First-principles data

Formula  Space group  Functional  Remark  Result
rhombohedral In$_3$YSe$_6$  R3, rhombohedral  HSE06  -  calculated band gap E$_g$ 1.07 eV
rhombohedral TlNaO$_2$  R$\bar{3}$m, rhombohedral  r²SCAN  -  E$_{form}$ -1.22 eV/atom
hexagonal WB$_4$ (tungsten tetraboride)  P6$_3$/mmc, hexagonal  PBEsol  -  E$_{form}$ -0.27 eV/atom
trigonal CrNi$_7$O$_{16}$  P$\bar{3}$m1, trigonal  r²SCAN+U+rVV10  the magnetic order is undecided  magnetization M 0.08 μB/atom
CsNa3Au  R-3m  r²SCAN+rVV10  -  magnetization M 0.00 μB/atom
orthorhombic Nb$_2$InS$_4$  Imm2, orthorhombic  r²SCAN+rVV10  -  density 4.67 g/cc; E$_{hull}$ (compound itself excluded from the hull) 31 meV per atom; cohesive energy E$_c$ 5.19 eV/atom; total DOS at the Fermi energy 0.37 per eV per atom
BaYCuTe3  Cmcm  r²SCAN  -  density 5.90 g/cc; E$_{hull}$ (compound itself excluded from the hull) -29 meV per atom; cohesive energy E$_c$ 4.29 eV/atom
rhombohedral Na$_2$Cs$_2$As  R$\bar{3}$m, rhombohedral  r²SCAN+rVV10  -  atomic volume 48.6 Å³ per atom